First-principles data

## MnFeZrGe2 (I-4m2)
MVS results
net magnetic moment: 1.09 μB per atom

## Co4PtPd4 (I4/mmm)
DFT (r2SCAN) results
net magnetic moment: 1.03 μB per atom

## Sr3NiPtO6 (R-3c)
DFT (PBEsol) results
net magnetic moment: 0.18 μB per atom

## FeCo7 (Pmmm)
DFT (PBEsol) results
net magnetic moment: 1.71 μB per atom

## VMnFeMg (P4/nmm)
DFT (r2SCAN) results
remark: doubtful
net magnetic moment: 1.06 μB per atom

## TiMnRh2 (P4/mmm), using the ScMnRh2 cell parameters
SCAN results
net magnetic moment: 1.23 μB per atom

## Mn4Pt2CuAg (C222), (001) plane strained biaxially by +2%
HISS results
remark: doubtful: the result may have an error that comes from the set-up or the analysis
net magnetic moment: 0.03 μB per atom

## H4NiO2F2 (C2/m)
PBE0-1/3 results
net magnetic moment: 0.22 μB per atom

## Ni3SbI3 (Pm), using the Zn3SbI3 cell parameters
HSE12 results
remark: doubtful
net magnetic moment: 0.11 μB per atom

## TaTiCo10 (Pmmm)
DFT (LDA) results
net magnetic moment: 0.81 μB per atom

## Ru3Si (Fm-3m)
DFT (PBEsol) results
net magnetic moment: 0.38 μB per atom

## rock-salt neptunium monosulfide
TASK results
net magnetic moment: 2.23 μB per atom

## LaPdMnGe2 (I-4m2), spins up-up-down
DFT (r2SCAN) results
net magnetic moment: 0.27 μB per atom

## CrPt4 (I4/m)
DFT (LDA) results
remark: not the ground state
net magnetic moment: 0.44 μB per atom

## MnFePt2Ni4 (P-4m2)
DFT (PBEsol) results
net magnetic moment: 0.99 μB per atom

## Zn3FeS4 (I-42m)
hybrid DFT (HSE06) results
net magnetic moment: 0.50 μB per atom

## Ti2CuAl3 (P63/mmc)
DFT (r2SCAN) results
net magnetic moment: 0.28 μB per atom

## CaIrRhO6 (P-31m), using the SrIrRhO6 cell parameters
DFT (PBEsol) results
net magnetic moment: 0.22 μB per atom

## EuCo4P3 (P4/mmm), +2% biaxial strain in the (001) plane
DFT (r2SCAN) results
net magnetic moment: 0.86 μB per atom

## LaCeCu2Si2 (P-6m2)
DFT (LDA) results
net magnetic moment: 0.08 μB per atom

## PbMnZnF6 (P312)
LDA+U results
net magnetic moment: 0.56 μB per atom

## Fe2AuPdNi4 (P4/mmm)
hybrid DFT (HSE06) results
net magnetic moment: 1.31 μB per atom

## chromium titanium aluminum carbide (P63/mmc)
hybrid DFT (HSE06) results
net magnetic moment: 0.73 μB per atom

## BiTiF6 (R-3), under uniaxial strain of +1.5% in the [0001] direction
SCAN+rVV10 results
net magnetic moment: 0.12 μB per atom